First-principles data

According to r2SCAN, W4Nb3Mo (Cm) has a d_min(W–first shell) of 2.745 angstrom and a longest W–X distance (X = first-shell neighbor) of 2.812 angstrom. At the rVV10 level, In2ZrF6 (P-3m1) (-2.4% (0001) biaxial strain) shows a lowest optical phonon frequency at Γ (imaginary shown as negative) of 33.74 cm^-1. According to optPBE-vdW, TiSnS2Te2 (P3m1) has a C33 of 26.03 GPa, a C44 of 6.66 GPa and a Poisson's ratio (Hill) of 0.275. At the r2SCAN level, Sr6Bi3IBr2 (C2/m) (+3% (001) biaxial strain) shows a lowest optical phonon frequency at Γ (imaginary shown as negative) of 10.89 cm^-1. At the HSE06 level, ordered Mg0.4Zn0.6S0.6Te0.4 (R3m) (+2% [1-100] uniaxial strain) (remark: without LO-TO splitting) shows a highest phonon wavenumber at q = 0 (without LO–TO splitting) of 364 cm^-1. At the PBEsol level, ordered Sn0.25Ge0.125Si0.625 (Cmm2) shows a mean atomic volume of 23.6 Å3/atom. At the PET-OMAD-S (machine-learned potential) level, Cd5ZnSeS3Te2 (Cm) (under biaxial strain of -3% in the (010) plane, other dimensions fixed) shows an elastic strain energy of 19.16 meV/atom and an average of the two in-plane principal stresses (tension taken as positive) of -3.971 GPa. At the r2SCAN level, WFe2Ni (P4/mmm) shows a density of states N(E) averaged over approximately EF ± 0.2 eV of 0.516 states/eV per atom, a Fermi velocity averaged over the Fermi surface of 3.676 10⁵ m/s, a spin polarization P close to the Fermi level of -40.69 % and a largest single-site spin moment (m_max) of 1.726 μB. According to WC, zinc-blende CdS (F-43m) (+1% biaxial strain in the (111) plane) has an elastic strain energy of 1.489 meV/atom and an average of the two in-plane principal stresses (tension taken as positive) of 0.980 GPa. According to r²SCAN+SOC, BaIrPdO6 (P312) (-2.4% biaxial strain in the (0001) plane) has a largest single-site spin moment (m_max) of 1.312 μB and a largest absolute orbital contribution to an atom's magnetic moment of 0.053 μB. According to HSE06, CaN6 (P21/m) has a highest zone-center phonon frequency of the computed cell of 2323 cm^-1. At the LDA level, ScHfRuCu (F-43m) shows a density of states N(E) averaged over approximately EF ± 0.2 eV of 0.614 states/eV per atom and a Fermi velocity averaged over the Fermi surface of 4.354 10⁵ m/s. According to r²SCAN+D3(BJ)+SOC, Zn3Ge (Pm-3m) has a density of states N(E) averaged over approximately EF ± 0.2 eV of 0.311 states/eV per atom. According to LDA, potassium lutetium sulfide (R-3m) (lattice fixed to that of KInS2) has a calculated min. direct gap of 2.705 eV. According to HSE06+D3, C5N4 (R3c) has a mean atomic volume of 15.0 Å3/atom. According to LDA, ordered CdS0.2Se0.8 (R3m) has a C13 of 41.33 GPa, a C33 of 90.32 GPa, a C44 of 14.44 GPa, a Poisson's ratio (Hill) of 0.367, a longitudinal sound velocity vl (polycrystalline) of 3.773 km s⁻¹ and a shear sound speed (polycrystalline) of 1.730 km s⁻¹.